Simulation summary

A substitutional germanium impurity at the vanadium site in CsCl-type VRu (with 12.5% germanium) was studied in r2SCAN meta-GGA, where its density of states within about 0.4 eV of the Fermi level equals 1.269 states/eV per atom.
A substitutional nitrogen impurity at the carbon site (site 2 of 2) in Ti4GaC3 (P6_3/mmc, hexagonal) (with 16.7% nitrogen) was studied in DFT (PBEsol), where its density of states within about 0.4 eV of the Fermi level equals 0.316 states/eV per atom.
Within DFT-LDA, Ti3WAl2 (P4/mmm, tetragonal) is found to have a density of states within about 0.4 eV of the Fermi level of 0.759 states/eV per atom.
Within r2SCAN meta-GGA, a neutral magnesium antisite on the copper site (site 1 of 3) in Mg4RhCu3 (P4/mmm, tetragonal) (32-site supercell) is found to have a density of states within about 0.4 eV of the Fermi level of 0.372 states/eV per atom.
Within HSE12s, Cd substituting for In in CuIn (P63/mmc) (1 in 12) (remark: doubtful) is found to have a density of states within about 0.4 eV of the Fermi level of 0.322 states/eV per atom.
Within rVV10, a neutral O interstitial in TiMo2NbS8 (Imm2) (24-atom cell) is found to have a density of states within about 0.4 eV of the Fermi level of 0.246 states/eV per atom, a net spin moment of the cell of 0.000 μB and a largest spin moment on one atom of 0.000 μB.
Ag5Se4 (I4/m, tetragonal) was studied in r2SCAN meta-GGA, where its density of states within about 0.4 eV of the Fermi level equals 0.487 states/eV per atom.
A substitutional copper impurity at the magnesium site in Mg2LaZn3 (P6/mmm, hexagonal) (sublattice concentration 1/12) was studied in r2SCAN meta-GGA, where its density of states within about 0.4 eV of the Fermi level equals 0.422 states/eV per atom.
Within optB88-vdW, a neutral chlorine vacancy in ScHCl (R-3m, rhombohedral) (24-site supercell) is found to have a density of states within about 0.4 eV of the Fermi level of 0.241 states/eV per atom.
Within DFT-LDA, SbP3 (R3m, rhombohedral) is found to have a density of states within about 0.4 eV of the Fermi level of 0.214 states/eV per atom.
Pb substituting for Sb in Pd6Ge2Sb (P31m) (1 in 6) was studied in r²SCAN+rVV10, where its density of states within about 0.4 eV of the Fermi level equals 0.204 states/eV per atom.
A substitutional mercury impurity at the indium site in Ca2Zn3In (Cm, monoclinic) (sublattice concentration 1/4) was studied in optB88-vdW, where its density of states within about 0.4 eV of the Fermi level equals 0.502 states/eV per atom.